Simulation summary

diamond cubic Si, S_Si-In_Si, charge 0, spin 1/2, about C3v symmetry, nucleus: Si with 4 Si at 2.36 Å, 4.49 Å from the atom with the most spin, mean of 3 alike
functional: r2SCAN on HSE06 geometries
remark: probably depends on the cell's size; the isotropic part lacks core polarization
isotropic HFCC of ²⁹Si: -7.98 MHz
anisotropic part b of the silicon-29 hyperfine interaction (where A∥ = a + 2b): 0.06 MHz

wurtzite AlN with Be on 4.17% of the cation sites and Ti on 4.17% of the cation sites, stress-free, one quasi-random Al44Be2Ti2N48 cell, lowest unconstrained path found for polarization reversal in 48 formula units
functional: DFT (r2SCAN)
remark: not checked against measurements
ferroelectric switching barrier: 80.3 meV per formula unit